Computed values

Crystal & Space group & Method & Remark & Result \\
\hline
C7H3F2N & P21/m & PET-OMAD-S+D3(BJ) (machine-learned potential) & - & softest optical mode frequency at q = 0 (negative if unstable) 33.90 cm-1 \\
Sr$_2$Cu$_2$CdO$_2$Se$_2$ & I4/mmm & MACE-MPA-0 (machine-learned potential) & without LO-TO splitting & highest phonon wavenumber at q = 0 (without LO–TO splitting) 580 cm-1 \\